Calculated properties

## tetragonal AgGa₂AsSe₂ in I-4m2
hybrid DFT (HSE06) results
calculated min. direct gap: 0.92 eV
calculated E_g (with SOC): 0.85 eV